Simulation summary

| formula | case | theory | remark | result |
|---|---|---|---|---|
| OSG network (SiCOH) of composition Si32C16O48H32 whose bridging units are 25% CH2 | one Ar atom, most favorable site in one cell, center to nearest glass atom 3.32 Å before insertion, shortest contact after insertion 3.33 Å for Ar–H, no thermal motion | r2SCAN+rVV10 | the glass is a bond-switching model | ω_harm of the guest (highest mode, fixed host) 30 cm⁻¹ |
| hydrogenated amorphous silicon nitride (SiN:H) with 20% H (modelled as Si44N62H26) | one CH4 molecule, at one cell's bottleneck, in a ring of 9 Si and 9 N atoms, centred 1.23 Å from the nearest atom of the undisturbed glass, closest contact H to H 1.59 Å, at the transition state | r2SCAN+rVV10 | the glass is a bond-switching model | 7th highest harmonic vibrational wavenumber of the guest in the rigid glass 1390 cm⁻¹; 8th highest harmonic vibrational wavenumber of the guest in the rigid glass 1310 cm⁻¹; 9th highest harmonic vibrational wavenumber of the guest in the rigid glass 1280 cm⁻¹; 10th highest harmonic vibrational wavenumber of the guest in the rigid glass 670 cm⁻¹; 11th highest harmonic vibrational wavenumber of the guest in the rigid glass 560 cm⁻¹; 12th highest harmonic vibrational wavenumber of the guest in the rigid glass 510 cm⁻¹ |
| Si27C18O45H54 model of organosilicate glass (SiCOH) with a methyl-to-silicon ratio of 2:3 | one H2O molecule, most favorable site in one cell, center to nearest glass atom 1.96 Å before insertion, shortest contact after insertion 2.15 Å for H–O, no thermal motion | r2SCAN+rVV10 | the glass is a bond-switching model | ω_harm of the guest (highest mode, fixed host) 3780 cm⁻¹; harmonic vibrational frequency of the guest's 2nd highest mode with the glass atoms frozen 3700 cm⁻¹; harmonic wavenumber ν̃ of the 3rd highest guest mode in a rigid glass matrix 1630 cm⁻¹; 4th highest harmonic vibrational wavenumber of the guest in the rigid glass 510 cm⁻¹; 5th highest harmonic vibrational wavenumber of the guest in the rigid glass 410 cm⁻¹; 6th highest harmonic vibrational wavenumber of the guest in the rigid glass 270 cm⁻¹ |
| BPSG (Si28B6P4O75 model, Si:B:P = 14:3:2) | one triplet O2 molecule, at rest in the lowest-energy site of one cell, centered 3.11 Å from the nearest atom of the pristine glass, shortest O–O contact 3.05 Å | r2SCAN+rVV10 | the glass is a bond-switching model; the search can miss sites where the gas takes an electron or reacts | ω_harm of the guest (highest mode, fixed host) 1630 cm⁻¹; harmonic vibrational frequency of the guest's 2nd highest mode with the glass atoms frozen 100 cm⁻¹; harmonic wavenumber ν̃ of the 3rd highest guest mode in a rigid glass matrix 90 cm⁻¹; 4th highest harmonic vibrational wavenumber of the guest in the rigid glass 50 cm⁻¹; 5th highest harmonic vibrational wavenumber of the guest in the rigid glass 30 cm⁻¹ |
| Zr2Al2O7 (amorphous) | one H2O molecule, most favorable site in one cell, center to nearest glass atom 2.37 Å before insertion, shortest contact after insertion 1.56 Å for H–O, no thermal motion | r2SCAN+rVV10 | a learned potential made the glass; for the intact gas, which may also react with the glass | 7th highest harmonic vibrational wavenumber of the guest in the rigid glass 340 cm⁻¹; 8th highest harmonic vibrational wavenumber of the guest in the rigid glass 330 cm⁻¹; 9th highest harmonic vibrational wavenumber of the guest in the rigid glass 240 cm⁻¹ |
| amorphous sp²-BN | one Kr atom, most favorable site in one cell, center to nearest glass atom 2.76 Å before insertion, shortest contact after insertion 3.01 Å for Kr–N, no thermal motion | r2SCAN+rVV10 | the glass is a bond-switching model | ω_harm of the guest (highest mode, fixed host) 130 cm⁻¹; harmonic vibrational frequency of the guest's 2nd highest mode with the glass atoms frozen 90 cm⁻¹; harmonic wavenumber ν̃ of the 3rd highest guest mode in a rigid glass matrix 70 cm⁻¹ |
| hydrogenated amorphous carbon (a-C:H, 36 at.% H, C96H54 cell) | one Ar atom, most favorable site in one cell, center to nearest glass atom 2.8 Å before insertion, shortest contact after insertion 2.80 Å for Ar–H, no thermal motion | r2SCAN+rVV10 | the glass is a bond-switching model | ω_harm of the guest (highest mode, fixed host) 70 cm⁻¹; harmonic vibrational frequency of the guest's 2nd highest mode with the glass atoms frozen 50 cm⁻¹; harmonic wavenumber ν̃ of the 3rd highest guest mode in a rigid glass matrix 40 cm⁻¹ |
| Si30C10O55H30 model of organosilicate glass (SiCOH) with a methyl-to-silicon ratio of 1:3 | one Cl2 molecule, transition state with closest guest–host pair Cl···H at 2.46 Å, in one cell's bottleneck centred 1.52 Å from the nearest atom of the glass without the guest | r2SCAN+rVV10 | the glass is a bond-switching model; a lower path may be missing | ω_harm of the guest (highest mode, fixed host) 550 cm⁻¹; harmonic vibrational frequency of the guest's 2nd highest mode with the glass atoms frozen 160 cm⁻¹; harmonic wavenumber ν̃ of the 3rd highest guest mode in a rigid glass matrix 150 cm⁻¹; 4th highest harmonic vibrational wavenumber of the guest in the rigid glass 90 cm⁻¹; 5th highest harmonic vibrational wavenumber of the guest in the rigid glass 50 cm⁻¹ |
| a-SiCN:H with 39 at.% H (modeled as Si36N22C28H54) | one triplet O2 molecule, most favorable site in one cell, center to nearest glass atom 2.69 Å before insertion, shortest contact after insertion 2.53 Å for O–H, no thermal motion | r2SCAN+rVV10 | the glass is a bond-switching model; the search can miss sites where the gas takes an electron or reacts | ω_harm of the guest (highest mode, fixed host) 1620 cm⁻¹; harmonic vibrational frequency of the guest's 2nd highest mode with the glass atoms frozen 100 cm⁻¹; harmonic wavenumber ν̃ of the 3rd highest guest mode in a rigid glass matrix 80 cm⁻¹; 4th highest harmonic vibrational wavenumber of the guest in the rigid glass 50 cm⁻¹; 5th highest harmonic vibrational wavenumber of the guest in the rigid glass 50 cm⁻¹; 6th highest harmonic vibrational wavenumber of the guest in the rigid glass 40 cm⁻¹ |
| amorphous SiO2 network averaging 1/6 OH group per Si atom (model stoichiometry Si36O75H6) | one Xe atom, saddle point at a single cell's diffusion bottleneck, in an Si10O10 ring, centered 2.01 Å from the closest atom of the guest-free glass, closest contact d(Xe–O) = 2.88 Å | r2SCAN+rVV10 | the glass is a bond-switching model | ω_harm of the guest (highest mode, fixed host) 140 cm⁻¹; harmonic vibrational frequency of the guest's 2nd highest mode with the glass atoms frozen 80 cm⁻¹ |
| amorphous SiBCN with 8% H (modelled as Si28B24N54C8H10) | one H2O molecule, at one cell's bottleneck, in a ring of 4 Si, 5 B and 9 N atoms, centred 1.78 Å from the nearest atom of the undisturbed glass, closest contact O to H 1.86 Å, at the transition state | r2SCAN+rVV10 | the glass is a bond-switching model; for the intact gas, which may also react with the glass; a lower path may be missing | 7th highest harmonic vibrational wavenumber of the guest in the rigid glass 290 cm⁻¹; 8th highest harmonic vibrational wavenumber of the guest in the rigid glass 140 cm⁻¹ |
| low-density amorphous form of SiO2 | one CH4 molecule, most favorable site in one cell, center to nearest glass atom 3.25 Å before insertion, shortest contact after insertion 2.67 Å for H–O, no thermal motion | r2SCAN+rVV10 | the glass is a bond-switching model | 7th highest harmonic vibrational wavenumber of the guest in the rigid glass 1320 cm⁻¹; 8th highest harmonic vibrational wavenumber of the guest in the rigid glass 1320 cm⁻¹; 9th highest harmonic vibrational wavenumber of the guest in the rigid glass 1310 cm⁻¹; 10th highest harmonic vibrational wavenumber of the guest in the rigid glass 190 cm⁻¹; 11th highest harmonic vibrational wavenumber of the guest in the rigid glass 130 cm⁻¹; 12th highest harmonic vibrational wavenumber of the guest in the rigid glass 100 cm⁻¹ |